Calculated properties

[r2SCAN] intermetallic Ba₂AlAu [Amm2], using the Ba₂MgAu cell parameters: average DOS within approximately ±0.2 eV of the Fermi level = 0.832 states/eV per atom, mean carrier speed at the Fermi energy = 2.958 10⁵ m/s, ħω_p (directional average) = 2.474 eV, direction-averaged ρλ = 29.76 10⁻¹⁶ Ω m²
[HSE06] strontium manganese oxide Sr₂MnO₃ [Immm], under uniaxial strain of -1% in the [010] direction: average DOS within approximately ±0.2 eV of the Fermi level = 0.081 states/eV per atom, spin polarization near the Fermi level = -5.12 %, elastic strain energy = 1.008 meV atom⁻¹, uniaxial stress σ (positive in tension) = -2.100 GPa
[r2SCAN] tantalum titanium carbide TaTiC [Cm]: average DOS within approximately ±0.2 eV of the Fermi level = 0.694 states/eV per atom
[PBEsol] CsCl-type InLa [Pm-3m]: average DOS within approximately ±0.2 eV of the Fermi level = 0.595 states/eV per atom, mean carrier speed at the Fermi energy = 3.313 10⁵ m/s, ħω_p (directional average) = 3.095 eV, direction-averaged ρλ = 30.73 10⁻¹⁶ Ω m²
[AM05] silver cobalt boride AgCoB [P4/nmm], using the MgCoB cell parameters: average DOS within approximately ±0.2 eV of the Fermi level = 0.450 states/eV per atom
[AM05] iron telluride FeTe [Fm3̄m] (remark: not the ground state): average DOS within approximately ±0.2 eV of the Fermi level = 2.210 states/eV per atom, mean carrier speed at the Fermi energy = 2.147 10⁵ m/s, spin polarization near the Fermi level = -78.81 %, highest spin magnetic moment among all atomic sites = 2.802 μB; vs experiment: FeTe (P4/nmm): ordered moment 2 μB (for Fe, approximate, slightly off-stoichiometric)
[HSE06] TiSnTe4 [P3m1]: average DOS within approximately ±0.2 eV of the Fermi level = 0.237 states/eV per atom
[PBEsol] intermetallic RuSn₂ [I4/mcm]: average DOS within approximately ±0.2 eV of the Fermi level = 0.656 states/eV per atom
[PBEsol+D3(BJ)] lanthanum aluminum oxide La₃AlO [Pm3̄m], [110]–[001] shear strain: +1.12%: average DOS within approximately ±0.2 eV of the Fermi level = 0.566 states/eV per atom, elastic strain energy = 0.365 meV atom⁻¹, shear stress σs = 0.424 GPa
[SCAN+rVV10] intermetallic MgSc₂Ni [P4/mmm]: average DOS within approximately ±0.2 eV of the Fermi level = 0.707 states/eV per atom, mean carrier speed at the Fermi energy = 3.711 10⁵ m/s
[LDA] tetragonal GeP [I4mm]: average DOS within approximately ±0.2 eV of the Fermi level = 0.197 states/eV per atom, mean carrier speed at the Fermi energy = 15.27 10⁵ m/s
[LDA] In₄NAs₃ [Amm2], -1.5% equibiaxial strain in (001): average DOS within approximately ±0.2 eV of the Fermi level = 0.162 states/eV per atom
[PBEsol] Ti4RhCu3 [P4mm]: average DOS within approximately ±0.2 eV of the Fermi level = 0.664 states/eV per atom
[LDA] ordered HgS₀.₂₅Se₀.₅Te₀.₂₅ [Cmmm]: average DOS within approximately ±0.2 eV of the Fermi level = 0.527 states/eV per atom
[r²SCAN+SOC] Zr3CuAl3Sn2 [P-62m] (remark: doubtful: the average over energy may be far from the value at the Fermi level itself, and can even change the other way): average DOS within approximately ±0.2 eV of the Fermi level = 0.212 states/eV per atom
[LDA] molybdenum cobalt boride MoCo₂B₄ [Immm]: average DOS within approximately ±0.2 eV of the Fermi level = 0.267 states/eV per atom
[revTPSS] intermetallic MgHfPtZn [F4̄3m]: average DOS within approximately ±0.2 eV of the Fermi level = 0.443 states/eV per atom, mean carrier speed at the Fermi energy = 4.269 10⁵ m/s
[HSE06] LaTiBN [P4/nmm]: average DOS within approximately ±0.2 eV of the Fermi level = 0.365 states/eV per atom, spin polarization near the Fermi level = -22.36 %, highest spin magnetic moment among all atomic sites = 1.201 μB
[HISS+SOC] ordered Ti₀.₂₅Hf₀.₂₅Zr₀.₅ [P4/mmm]: average DOS within approximately ±0.2 eV of the Fermi level = 1.151 states/eV per atom, mean carrier speed at the Fermi energy = 4.118 10⁵ m/s
[rSCAN] intermetallic HfV₂In₄ [I4/mmm]: average DOS within approximately ±0.2 eV of the Fermi level = 0.481 states/eV per atom
[WC] SrCa2Ga4 [Immm], +3.6% biaxial strain in the (001) plane: average DOS within approximately ±0.2 eV of the Fermi level = 0.593 states/eV per atom
[rev-vdW-DF2] TaMoGe₂Si₂ [Amm2]: average DOS within approximately ±0.2 eV of the Fermi level = 0.288 states/eV per atom
[vdW-DF-C09] lithium tin antimonide LiSnSb [P3m1] (remark: doubtful: it relaxed to a cell whose proportions differ from the given one's by over 8%): average DOS within approximately ±0.2 eV of the Fermi level = 0.184 states/eV per atom, mean carrier speed at the Fermi energy = 6.578 10⁵ m/s, VRH shear modulus G = 13.89 GPa, E_VRH = 35.64 GPa, c11 = 59.26 GPa, c12 = 26.50 GPa
[r2SCAN] intermetallic HfPt₇ [Fm3̄m]: average DOS within approximately ±0.2 eV of the Fermi level = 0.959 states/eV per atom
[HSE06] intermetallic Ta₄FeCo [I422]: average DOS within approximately ±0.2 eV of the Fermi level = 0.656 states/eV per atom, VRH shear modulus G = 49.78 GPa, E_VRH = 139.5 GPa, c11 = 311.9 GPa, c12 = 272.0 GPa, c13 = 141.0 GPa
[PBEsol] intermetallic ScPtCu [Cmcm]: average DOS within approximately ±0.2 eV of the Fermi level = 0.621 states/eV per atom, VRH shear modulus G = 47.97 GPa, E_VRH = 129.8 GPa, ħω_p (directional average) = 4.120 eV, direction-averaged ρλ = 14.23 10⁻¹⁶ Ω m², VRH Poisson's ratio = 0.353
[PBEsol] intermetallic TiCo₂Ga [Fm3̄m], +3% equibiaxial strain in (001): average DOS within approximately ±0.2 eV of the Fermi level = 0.586 states/eV per atom, mean carrier speed at the Fermi energy = 2.379 10⁵ m/s, spin polarization near the Fermi level = 33.72 %, highest spin magnetic moment among all atomic sites = 0.536 μB, elastic strain energy = 16.25 meV atom⁻¹, average in-plane stress (tensile positive) = 7.109 GPa
[PBEsol] intermetallic CdSc₂Ag [P4/mmm], using the CdY₂Ag cell parameters: average DOS within approximately ±0.2 eV of the Fermi level = 1.086 states/eV per atom, mean carrier speed at the Fermi energy = 2.815 10⁵ m/s
[LDA] Sn₃Se₄Te₂ [P3m1], external pressure of 1 GPa (remark: doubtful: it relaxed to a cell whose proportions differ from the given one's by over 8%): average DOS within approximately ±0.2 eV of the Fermi level = 0.399 states/eV per atom
[HSE03] molybdenum silicide Mo₂Si [I4/mcm]: average DOS within approximately ±0.2 eV of the Fermi level = 0.612 states/eV per atom
[r²SCAN+D4] intermetallic BaGa₃Al₄ [P4/mmm]: average DOS within approximately ±0.2 eV of the Fermi level = 0.205 states/eV per atom
[HISS] intermetallic ScHfMo₄ [F4̄3m], external pressure of 5 GPa: average DOS within approximately ±0.2 eV of the Fermi level = 0.564 states/eV per atom